Computed values

At the HSE06+SOC level, Ba3ZnON2 [P4/mmm] shows a relaxation-time-normalized electrical conductivity of the undoped crystal at 600 K of 6e-05 ×10¹⁸ per Ω m s and a relaxation-time-normalized electrical conductivity of the undoped crystal at 900 K of 0.0065 ×10¹⁸ per Ω m s.

According to HSE06+SOC, conduction electrons in tetragonal In<sub>2</sub>TeS<sub>2</sub> [I4<sub>1</sub>md, tetragonal] has a Seebeck coefficient at 600 K and a carrier concentration of 1e+18 cm⁻³ of -407 μV/K, a Seebeck coefficient at 600 K and a carrier concentration of 1e+19 cm⁻³ of -216 μV/K and a Seebeck coefficient at 600 K and a carrier concentration of 1e+20 cm⁻³ of -74 μV/K.

According to r2SCAN+SOC, conduction electrons in cubic PtCaSi [P2<sub>1</sub>3, cubic] (remark: The undoped crystal's own electrons and holes change the coefficient by 10 μV/K or more up to 10²¹ per cm³ at 300 K, up to 10²¹ at 600 K and up to 10²¹ at 900 K, and the second set's often at heavier doping and lower temperature too. Those values, of which some even have their sign reversed, hang on the overlap, and on giving electrons and holes the same relaxation time. HSE06 gives these bands no gap) has a Seebeck coefficient at 300 K and a carrier concentration of 1e+18 cm⁻³ of 8 μV/K, a Seebeck coefficient at 300 K and a carrier concentration of 1e+19 cm⁻³ of 8 μV/K, a Seebeck coefficient at 300 K and a carrier concentration of 1e+20 cm⁻³ of 8 μV/K and a Seebeck coefficient at 300 K and a carrier concentration of 1e+21 cm⁻³ of 8 μV/K.

At the HSE06+SOC level, conduction electrons in monoclinic niobium diarsenide [C2/m, monoclinic] shows a Seebeck coefficient at 900 K and a carrier concentration of 1e+18 cm⁻³ of -27 μV/K, a Seebeck coefficient at 900 K and a carrier concentration of 1e+19 cm⁻³ of -31 μV/K, a Seebeck coefficient at 900 K and a carrier concentration of 1e+20 cm⁻³ of -63 μV/K and a Seebeck coefficient at 900 K and a carrier concentration of 1e+21 cm⁻³ of -68 μV/K.

According to r2SCAN and r2SCAN+rVV10, monoclinic TbKGeS<sub>4</sub> [P2<sub>1</sub>, monoclinic] has a static dielectric constant of 9.4.

According to r²SCAN, chalcopyrite beryllium silicon nitride has a static dielectric constant of 8.3.

At the HSE06+SOC level, conduction electrons in orthorhombic NbCuS<sub>3</sub> [Pnma, orthorhombic] shows a Seebeck coefficient at 300 K and a carrier concentration of 1e+18 cm⁻³ of -649 μV/K, a Seebeck coefficient at 300 K and a carrier concentration of 1e+19 cm⁻³ of -451 μV/K, a Seebeck coefficient at 300 K and a carrier concentration of 1e+20 cm⁻³ of -256 μV/K and a Seebeck coefficient at 300 K and a carrier concentration of 1e+21 cm⁻³ of -74 μV/K.

At the HSE06+SOC level, conduction electrons in monoclinic InSiTe<sub>3</sub> [C2/m, monoclinic] shows a Seebeck coefficient at 900 K and a carrier concentration of 1e+18 cm⁻³ of -484 μV/K, a Seebeck coefficient at 900 K and a carrier concentration of 1e+19 cm⁻³ of -463 μV/K, a Seebeck coefficient at 900 K and a carrier concentration of 1e+20 cm⁻³ of -273 μV/K and a Seebeck coefficient at 900 K and a carrier concentration of 1e+21 cm⁻³ of -107 μV/K.

According to r²SCAN, ilmenite-type lithium metaarsenate has a F<sub>vib</sub> including zero-point energy at 50 K of 82 meV/atom, a F<sub>vib</sub> including zero-point energy at 100 K of 82 meV/atom, a F<sub>vib</sub> including zero-point energy at 200 K of 77 meV/atom, a F<sub>vib</sub> including zero-point energy at 298 K of 66 meV/atom, a F<sub>vib</sub> including zero-point energy at 600 K of -1 meV/atom and a F<sub>vib</sub> including zero-point energy at 1000 K of -142 meV/atom.

According to HSE06, orthorhombic Sn<sub>2</sub>SeS [Pmn2<sub>1</sub>, orthorhombic] has an electronic dielectric constant of 13.2, an optical refractive index of 3.64, a double refraction of 0.253, a below-gap reflectance of 0.323 and an α<sub>el</sub> of 19.9 Å³ per formula unit.

At the r²SCAN level, tetragonal CdAg<sub>2</sub>SiO<sub>4</sub> [I-4, tetragonal] (remark: has imaginary modes; may be too low, without LO-TO splitting) shows a maximum phonon frequency of 902 cm⁻¹.

At the r2SCAN+SOC level, orthorhombic Sr<sub>3</sub>BaSi<sub>2</sub> [Pmc2<sub>1</sub>, orthorhombic] (remark: The undoped crystal's own electrons and holes change the coefficient by 10 μV/K or more up to 10¹⁹ per cm³ at 600 K and up to 10²⁰ at 900 K, and the second set's often at heavier doping and lower temperature too. Those values, of which some even have their sign reversed, hang on the gap, and on giving electrons and holes the same relaxation time. r2SCAN usually makes a gap too narrow. HSE06 gives these bands a gap of 0.56 eV) shows a c-axis electrical conductivity per relaxation time σ/τ of the undoped material at 300 K of 0.00074 ×10¹⁸ per Ω m s, a c-axis electrical conductivity per relaxation time σ/τ of the undoped material at 600 K of 0.061 ×10¹⁸ per Ω m s and a c-axis electrical conductivity per relaxation time σ/τ of the undoped material at 900 K of 0.37 ×10¹⁸ per Ω m s.

At the r2SCAN+SOC level, hexagonal Al<sub>3</sub>ScC<sub>3</sub> [P6<sub>3</sub>/mmc, hexagonal] (remark: The undoped crystal's own electrons and holes change the coefficient by 10 μV/K or more up to 10¹⁹ per cm³ at 600 K and up to 10²⁰ at 900 K, and the second set's often at heavier doping and lower temperature too. Those values, of which some even have their sign reversed, hang on the gap, and on giving electrons and holes the same relaxation time. r2SCAN usually makes a gap too narrow. HSE06 gives these bands a gap of 0.74 eV) shows a relaxation-time-normalized electrical conductivity of the undoped crystal at 300 K of 0.0097 ×10¹⁸ per Ω m s, a relaxation-time-normalized electrical conductivity of the undoped crystal at 600 K of 0.43 ×10¹⁸ per Ω m s and a relaxation-time-normalized electrical conductivity of the undoped crystal at 900 K of 1.9 ×10¹⁸ per Ω m s.

According to r2SCAN+rVV10 and r2SCAN, tetragonal AlInZnSe<sub>4</sub> [I-4, tetragonal] has a max. longitudinal piezo coefficient e of 0.20 C m⁻², a maximum longitudinal piezoelectric coefficient d<sub>33</sub>* of 3.0 pC/N, a largest shear component of the piezoelectric strain tensor of 5.2 pC/N, a hydrostatic charge coefficient d<sub>h</sub> (absolute value) of 0.0 pC/N, a piezoelectric voltage constant g<sub>33</sub> maximized over crystal orientation of 35.7 mV m/N and a highest electromechanical coupling constant K² (thickness mode) of 0.5 %.

At the HSE06+SOC level, mobile holes (h⁺) in palmierite-type barium phosphate shows a Seebeck coefficient at 300 K and a carrier concentration of 1e+18 cm⁻³ of 674 μV/K, a Seebeck coefficient at 300 K and a carrier concentration of 1e+19 cm⁻³ of 477 μV/K, a Seebeck coefficient at 300 K and a carrier concentration of 1e+20 cm⁻³ of 287 μV/K and a Seebeck coefficient at 300 K and a carrier concentration of 1e+21 cm⁻³ of 134 μV/K.

According to r²SCAN, rhombohedral gallium selenate [R-3, rhombohedral] has an average linear thermal expansion coefficient at 300 K of 7.3 ×10⁻⁶ K⁻¹, an average linear CTE (300–1000 K) of 9.0 ×10⁻⁶ K⁻¹, a fully quasi-harmonic thermal expansion coefficient at 300 K of 7.5 ×10⁻⁶ K⁻¹, an average Gruneisen parameter at 300 K of 0.58, a thermal pressure coefficient at 300 K of 1.2 MPa/K and a volumetric expansion from zero-point vibrations relative to the static lattice of 0.87 % of volume.